DFT results

optB88-vdW//rev-vdW-DF2 run on cyclo[C(C)CCHCHCH]_ad → CCHCHCHCC_ad on the (111) surface of Rh (remark: the same calculation in rev-vdW-DF2 missed its lab check) finished: ETS − EIS, with the adsorbed reactant as initial state = 0.71 eV
optB88-vdW//rev-vdW-DF2 run on elementary step cyclo[C(CH2CH3)(SiI3)CHCHCHCH]* → cyclo[C(CH2CH3)(SiI2)CHCHCHCH]* + I* on the Ni/Si-terminated NiSi(111) surface (remark: the same calculation in rev-vdW-DF2 missed its lab check; the barrier may be too low, as DFT didn't follow the whole path) finished: ETS − EIS, with the adsorbed reactant as initial state = 0.50 eV, transition-state energy relative to the gas-phase reactant = -1.36 eV
RPBE//rev-vdW-DF2 run on bond scission in cyclo[C(C(C)(CH3))CHCHC(CH2)CHCH]* that forms cyclo[C(C(C)(CH3))CHCC(CH2)CHCH]* and an adatom of H on Ru(0001) finished: ETS − EIS, with the adsorbed reactant as initial state = 1.01 eV
RPBE//rev-vdW-DF2 run on CCHC(O)CHCC* → CCCHCO* + CHC* on Mo(110) finished: ETS − EIS, with the adsorbed reactant as initial state = 1.10 eV
optB88-vdW//rev-vdW-DF2 run on surface reaction C2H5_ads → CH3_ads + CH2_ads on tetragonal MoSi2(112), Si termination (remark: the same calculation in rev-vdW-DF2 missed its lab check) finished: ETS − EIS, with the adsorbed reactant as initial state = 2.56 eV
optB88-vdW//rev-vdW-DF2 run on the reaction Ir(cod)* → Ir(cyclo[CH2CH2CHCHCH2CHCHCH])* + H* on Al/Ir-terminated IrAl(110), cod: 1,5-cyclooctadiene (remark: the same calculation in rev-vdW-DF2 missed its lab check) finished: ETS − EIS, with the adsorbed reactant as initial state = 1.17 eV
optB88-vdW//rev-vdW-DF2 run on surface reaction ScBr* → Sc* + Br* on the Al/Sc-terminated Al3Sc(111) surface (remark: the same calculation in rev-vdW-DF2 missed its lab check) finished: ETS − EIS, with the adsorbed reactant as initial state = 1.01 eV
rev-vdW-DF2 run on the reaction CH3CH2OH* → CH3CHOH* + H* on Cu(111) (remark: this method missed its lab check) finished: ETS − EIS, with the adsorbed reactant as initial state = 1.32 eV, transition-state energy relative to the gas-phase reactant = 0.84 eV
RPBE//rev-vdW-DF2 run on reaction W(N(CH3)2)2* → W(N(CH3)2)* + N(CH3)2* on Si-terminated tetragonal WSi2(112) finished: ETS − EIS, with the adsorbed reactant as initial state = 0.15 eV
RPBE//rev-vdW-DF2 run on reaction Ti(CH3CH(CH3)O)2(NH3)* → Ti(CH3CH(CH3)O)(NH3)* + CH3CH(CH3)O* on N/Ti-terminated TiN(100) finished: ETS − EIS, with the adsorbed reactant as initial state = 1.30 eV
optB88-vdW//rev-vdW-DF2 run on the reaction Al(Me-amd)* → Al* + Me-amd* on Al-terminated θ-CuAl2(001), Me-amd: N,N'-dimethylacetamidinate (remark: the same calculation in rev-vdW-DF2 missed its lab check) finished: ETS − EIS, with the adsorbed reactant as initial state = 0.41 eV
rev-vdW-DF2 run on decomposition of chemisorbed or physisorbed CHCNCH to surface-bound CHNCC and H on Al/Co-terminated CoAl(110) (remark: this method missed its lab check) finished: ETS − EIS, with the adsorbed reactant as initial state = 1.11 eV
r²SCAN+rVV10//rev-vdW-DF2 run on reaction Ta(N(CH3)2)5(NH)* → Ta(N(CH3)2)4(NH)* + N(CH3)2* on N-terminated ε-TaN(10-11) (remark: the same calculation in rev-vdW-DF2 missed its lab check) finished: ETS − EIS, with the adsorbed reactant as initial state = 0.70 eV
rev-vdW-DF2 run on H atom transfer from adsorbed CH3CH(CH3)NH to the Si-terminated NiSi2(111) surface, leaving CH3CH(CH3)N* (remark: this method missed its lab check) finished: ETS − EIS, with the adsorbed reactant as initial state = 1.67 eV
optB88-vdW//rev-vdW-DF2 run on H atom transfer from adsorbed PH2 to the Si-terminated Mo3Si(110) surface, leaving PH* (remark: the same calculation in rev-vdW-DF2 missed its lab check) finished: ETS − EIS, with the adsorbed reactant as initial state = 0.30 eV
r²SCAN+rVV10//rev-vdW-DF2 run on decomposition of chemisorbed or physisorbed CH3CH2CH2 to surface-bound CH3CHCH2 and H on Al/Rh-terminated RhAl(110) (remark: the same calculation in rev-vdW-DF2 missed its lab check) finished: ETS − EIS, with the adsorbed reactant as initial state = 0.46 eV
rev-vdW-DF2 run on CH3OH* → CH2OH* + H* step on the Ni-terminated δ-Ni2Si(100) slab (axes b < a < c) (remark: this method missed its lab check) finished: ETS − EIS, with the adsorbed reactant as initial state = 0.92 eV, transition-state energy relative to the gas-phase reactant = 0.09 eV
RPBE//rev-vdW-DF2 run on elementary step IrCl(CO)* + * → Ir(CO)* + Cl* on Ir(111) finished: ETS − EIS, with the adsorbed reactant as initial state = 0.63 eV
optB88-vdW//rev-vdW-DF2 run on the reaction CH3O* → CH3* + O* on Co/Si-terminated CoSi(100) (remark: the same calculation in rev-vdW-DF2 missed its lab check) finished: ETS − EIS, with the adsorbed reactant as initial state = 1.47 eV
RPBE//rev-vdW-DF2 run on H atom transfer from adsorbed CH3CC to the Al-terminated RuAl(100) surface, leaving CH2CC* finished: ETS − EIS, with the adsorbed reactant as initial state = 1.77 eV
RPBE//rev-vdW-DF2 run on the reaction CH3NH* → CH3* + NH* on Hf/N-terminated HfN(100) (remark: the program warned about an electronic state) finished: ETS − EIS, with the adsorbed reactant as initial state = 2.12 eV
RPBE//rev-vdW-DF2 run on the reaction SiI3CH3* → SiI2CH3* + I* on Si-terminated C49-TiSi2(021) (axes a < c < b) (remark: the reactant is unbound in this method, so this means little) finished: ETS − EIS, with the adsorbed reactant as initial state = 0.29 eV